crystal & symmetry & theory & result \\
\hline
Ni$_2$ZnCu & Fm-3m, #225 & PET-OMat-S (machine-learned potential) & isotropic shear modulus μ (Hill approximation) 49.19 GPa; Young's modulus (Voigt–Reuss–Hill average) 133.9 GPa; c$_{11}$ 174.6 GPa; c$_{12}$ 154.4 GPa; c$_{44}$ 119.9 GPa; Voigt-Reuss-Hill Poisson ratio ν$_{VRH}$ 0.361 \\
ZrTi3Si2Ge2 & Pm & PET-OMAD-S (machine-learned potential) & isotropic shear modulus μ (Hill approximation) 82.41 GPa; Young's modulus (Voigt–Reuss–Hill average) 205.4 GPa; Voigt-Reuss-Hill Poisson ratio ν$_{VRH}$ 0.246; longitudinal acoustic velocity (polycrystalline average) 6.532 km/s; shear sound speed (polycrystalline) 3.789 km/s; elastic Debye temperature θ$_D$ 499.2 K \\
ordered In$_{0.5}$Ga$_{0.5}$Sb & F-43m, #216 & SevenNet-0 (machine-learned potential) & isotropic shear modulus μ (Hill approximation) 12.81 GPa; Young's modulus (Voigt–Reuss–Hill average) 34.36 GPa; max. Γ phonon freq. (computed cell) 169.4 cm-1; energy per atom referenced to the P-4m2 atomic arrangement 3.585 meV atom⁻¹; Voigt-Reuss-Hill Poisson ratio ν$_{VRH}$ 0.342; Vickers hardness H$_V$ from an empirical formula 1.934 GPa \\
Ba$_2$Hf$_2$O$_5$S & I4/mmm, #139 & SevenNet-0 (machine-learned potential) & isotropic shear modulus μ (Hill approximation) 80.30 GPa; Young's modulus (Voigt–Reuss–Hill average) 202.9 GPa; c$_{11}$ 292.8 GPa; c$_{12}$ 77.89 GPa; c$_{13}$ 73.83 GPa; c$_{33}$ 251.6 GPa \\